* gas-phase ion-pair formation e⁻ + Rh(Me-amd)(CO)2 → Rh(Me-amd)(CO)⁻ + CO⁺ + e⁻, Me-amd: N,N'-dimethylacetamidinato: ωB97M-V//ωB97X-D3(BJ) (remark: not checked against measurements) thermochemical threshold E_th(0 K) 15.18 eV
* the gas-phase dissociative electron attachment e⁻ + SiH3(dmp) → SiH2(dmp) + H⁻, dmp: 3-dimethylaminopropyl: PBE0-D3(BJ)//ωB97X-D3(BJ) (remark: not checked against measurements) thermochemical threshold E_th(0 K) 3.03 eV
* the gas-phase ion-pair formation e⁻ + VCl3(NHMe) → VCl2(NHMe)⁺ + Cl⁻ + e⁻: PBE0-D3(BJ)//ωB97X-D3(BJ) (remark: not checked against measurements; the double hybrid and the other functionals disagree) thermochemical threshold E_th(0 K) 8.05 eV
* electron-induced fragmentation of a free Ta(NH₂) molecule into a singly charged tantalum cation, neutral NH₂ and 2 outgoing electrons: r2SCAN-D4//ωB97X-D3(BJ) (remark: not checked against measurements; an atom's spin-orbit lowering may be too small) thermochemical threshold E_th(0 K) 11.37 eV
* dissociative electron capture by gaseous TiOI₂ to give TiI₂ + O⁻: r2SCAN-D4//ωB97X-D3(BJ) (remark: not checked against measurements) thermochemical threshold E_th(0 K) 5.30 eV
* the gas-phase dissociative electron attachment e⁻ + SnMe2Br2 → SnMe2Br + Br⁻: r2SCAN-D4//ωB97X-D3(BJ) (remark: not checked against measurements) thermochemical threshold E_th(0 K) 0.12 eV
* gas-phase dissociative ionization e⁻ + BCl2(StBu) → BCl(StBu) + Cl⁺ + 2 e⁻: r2SCAN-D4//ωB97X-D3(BJ) (remark: not checked against measurements) thermochemical threshold E_th(0 K) 17.80 eV
* the gas-phase ion-pair formation e⁻ + GaH2(NEt2) → GaH2⁻ + NEt2⁺ (rearranged) + e⁻: r2SCAN-D4//ωB97X-D3(BJ) (remark: not checked against measurements) thermochemical threshold E_th(0 K) 7.32 eV
* gas-phase ion-pair formation e⁻ + SnMe2I2 → SnMe2I⁺ + I⁻ + e⁻: PBE0-D3(BJ)//ωB97X-D3(BJ) (remark: not checked against measurements) thermochemical threshold E_th(0 K) 6.64 eV
* the gas-phase ion-pair formation e⁻ + C2H5 → CH3⁺ + CH2⁻ + e⁻, parent molecule: ethyl radical: CCSD(T)//ωB97X-D3(BJ) (remark: not checked against measurements) thermochemical threshold E_th(0 K) 13.37 eV
* dissociative electron attachment to gas-phase CH₂CN yielding CHCN⁻ + H, parent molecule: cyanomethyl radical: r2SCAN-D4//ωB97X-D3(BJ) (remark: not checked against measurements) thermochemical threshold E_th(0 K) 2.38 eV
* dissociative electron attachment to gas-phase TaH₂F₃ yielding TaHF₃⁻ + H: CCSD(T)//ωB97X-D3(BJ) (remark: not checked against measurements) thermochemical threshold E_th(0 K) 1.49 eV
* gas-phase dissociative electron attachment e⁻ + n-C3F7OCH3 → CH3OCFCF2CF3 + F⁻, parent molecule: heptafluoropropyl methyl ether: PBE0-D3(BJ)//ωB97X-D3(BJ) (remark: not checked against measurements) thermochemical threshold E_th(0 K) 1.75 eV
* reaction NiPr(g) + e⁻ → (CH₃)₂CN⁺(g, rearranged) + H⁻(g) + e⁻, parent molecule: isopropylnitrene: PBE0-D3(BJ)//ωB97X-D3(BJ) (remark: not checked against measurements) thermochemical threshold E_th(0 K) 6.89 eV
* the gas-phase dissociative electron attachment e⁻ + IrI → Ir⁻ + I: B2GP-PLYP-D3(BJ)//ωB97X-D3(BJ) (remark: not checked against measurements) thermochemical threshold E_th(0 K) 1.11 eV
* the gas-phase dissociative ionization e⁻ + CF3CF2CH3 → CF3CF2CH2⁺ (rearranged) + H + 2 e⁻, parent molecule: 1,1,1,2,2-pentafluoropropane: PBE0-D3(BJ)//ωB97X-D3(BJ) thermochemical threshold E_th(0 K) 12.40 eV
* gas-phase dissociative electron attachment e⁻ + HfCl4(OMe2) → HfCl3(OMe2)⁻ + Cl: r2SCAN-D4//ωB97X-D3(BJ) (remark: not checked against measurements) thermochemical threshold E_th(0 K) 4.50 eV
* gas-phase dissociative electron attachment e⁻ + Me2CO → CH3C(O)CH2 + H⁻, parent molecule: acetone: PBE0-D3(BJ)//ωB97X-D3(BJ) (remark: not checked against measurements) thermochemical threshold E_th(0 K) 3.35 eV
* gas-phase dissociative ionization e⁻ + nBuOH → nBu + OH⁺ + 2 e⁻, parent molecule: 1-butanol: B2GP-PLYP-D3(BJ)//ωB97X-D3(BJ) (remark: this method's mean absolute error is over its lab check's limit) thermochemical threshold E_th(0 K) 16.81 eV
* dissociative electron capture by gaseous AlBrI₂ to give AlI₂ + Br⁻: ωB97M-V//ωB97X-D3(BJ) (remark: not checked against measurements) thermochemical threshold E_th(0 K) 0.87 eV
* the gas-phase ion-pair formation e⁻ + TeH(NCO) → TeH⁺ + NCO⁻ + e⁻: ωB97M-V//ωB97X-D3(BJ) (remark: not checked against measurements) thermochemical threshold E_th(0 K) 7.94 eV
* dissociative electron ionization of gaseous CF₃CH₂CF₃ to CF₃, rearranged CF₃CH₂⁺ and 2e⁻, parent molecule: 1,1,1,3,3,3-hexafluoropropane: CCSD(T)//ωB97X-D3(BJ) thermochemical threshold E_th(0 K) 13.25 eV
* gas-phase dissociative electron attachment e⁻ + ZrCl4(NMe3) → ZrCl3(NMe3)⁻ + Cl: B2GP-PLYP-D3(BJ)//ωB97X-D3(BJ) (remark: not checked against measurements; a ground state's spin is unsure) thermochemical threshold E_th(0 K) 4.27 eV
* dissociative electron attachment to gas-phase AsO₂H yielding As(O)H⁻ + O: ωB97M-V//ωB97X-D3(BJ) (remark: not checked against measurements) thermochemical threshold E_th(0 K) 2.14 eV
* the gas-phase dissociative ionization e⁻ + SiClI → SiI⁺ + Cl + 2 e⁻: PBE0-D3(BJ)//ωB97X-D3(BJ) (remark: not checked against measurements) thermochemical threshold E_th(0 K) 11.59 eV
* dissociative electron attachment to gas-phase BiI producing Bi⁻ and I: r2SCAN-D4//ωB97X-D3(BJ) (remark: not checked against measurements) thermochemical threshold E_th(0 K) 1.08 eV
* gas-phase dissociative ionization e⁻ + 1,3-C4F6 → CF2CFCCF2 + F⁺ + 2 e⁻, parent molecule: hexafluoro-1,3-butadiene: r2SCAN-D4//ωB97X-D3(BJ) thermochemical threshold E_th(0 K) 21.89 eV
* formation of the NiBr⁺/Br⁻ ion pair in electron collisions with free NiBr₂ molecules: ωB97M-V//ωB97X-D3(BJ) (remark: not checked against measurements; a ground state's spin is unsure) thermochemical threshold E_th(0 K) 8.79 eV
* gas-phase dissociative electron attachment e⁻ + Mo(NtBu)(NMe2) → Mo(NMe2)⁻ + NtBu: PBE0-D3(BJ)//ωB97X-D3(BJ) (remark: not checked against measurements) thermochemical threshold E_th(0 K) 4.15 eV
* gas-phase EI fragmentation SeO₂Cl₂ + e⁻ → [SeO₂Cl]⁺ (rearrangement ion) + Cl + 2e⁻: CCSD(T)//ωB97X-D3(BJ) (remark: not checked against measurements) thermochemical threshold E_th(0 K) 11.67 eV
* the gas-phase ion-pair formation e⁻ + AlHCl2 → AlCl2⁺ + H⁻ + e⁻: B2GP-PLYP-D3(BJ)//ωB97X-D3(BJ) (remark: not checked against measurements) thermochemical threshold E_th(0 K) 10.78 eV
* gas-phase dissociative electron attachment e⁻ + BH2(SMe) → BH2 + SMe⁻: B2GP-PLYP-D3(BJ)//ωB97X-D3(BJ) (remark: not checked against measurements) thermochemical threshold E_th(0 K) 2.95 eV